r²SCAN predicts that Co2Ge2La2N (C2/m, No. 12) has a shortest distance between two atoms of 1.819 Å.

DFT-LDA gives Ag3MnS4 (100) (I-42m, No. 121) (slab thickness = 11.2 Å) a work function of 5.51 eV.

HSEsol+SOC predicts that BaIn2Ir (110) (Cmcm, No. 63) (slab thickness = 8.2 Å) has a density of states within about 0.2 eV of the Fermi level of 0.569 states/eV per atom.

r²SCAN predicts that Ag5Al6 (C2/m, No. 12) has a calculated band gap of 0.00 eV.

PET-MAD-S 1.6 (machine-learned potential) predicts that the point defect F_C in Al2CTa3 (P4_132, No. 213) (on 1 of 4 sublattice sites) has a substitution energy of -0.02 eV.

HSE gives the neutral point defect V_As in As3Bi (R-3m, No. 166) (32-atom simulation cell, As-rich chemical potentials) (remark: doubtful: it includes the strain energy of another functional's geometry) a defect formation energy of 0.98 eV.

DFT-LDA gives the point defect Te_Br in a sheet of Br2SeSr2 (on 1 of 14 sublattice sites) (remark: doubtful) an ionization potential of 6.25 eV.

HSE predicts that BeCs4P2 (11-20) (R-3m, No. 166) (slab thickness = 12.0 Å) has a surface energy of 0.22 J/m².

PET-MAD-S 1.6 (machine-learned potential) predicts that a nanosheet of BiGaSb2Te6 (Cm, No. 8) (1 ML) (remark: doubtful: it includes the strain energy of another functional's geometry) has an energy of formation of -0.18 eV per atom.

HSE predicts that IrNaS2 (10-10) (P-3m1, No. 164) (slab thickness = 9.4 Å) has an ionization potential of 5.06 eV.

MACE-MPA-0 (machine-learned potential) gives copper niobate (100) (P-1, No. 2) (slab thickness = 14.6 Å) (remark: not the ground state) a surface energy of 0.64 J/m².

vdW-DF3-opt1 gives Se substituting for S (site 1 of 2) in GaAlS3 (R32) (1 in 24) (remark: doubtful: it includes the strain energy of another functional's geometry) a substitution energy of 0.66 eV.